| compound | space group | case | theory | max. displacement of host atoms [Å] |
|---|---|---|---|---|
| Be3CS | P3m1 | neutral O interstitial, under -1.2% of biaxial strain in the (0001) plane (on the ordered crystal's own axes), 35-atom cell | PBE+D3(BJ) | 0.627 |
| InGaAl2O6 (indium gallium aluminum oxide) | R3 | neutral Li interstitial (Li_i), simulation box of 40 atoms | PBEsol | 0.276 |
| YScN2 (yttrium scandium nitride) | P3m1 | neutral N self-interstitial (N_i), simulation box of 36 atoms | PBEsol | 0.584 |
| WMoSTe3 | P3m1 | neutral Cu interstitial, 24-atom cell | rVV10 | 0.075 |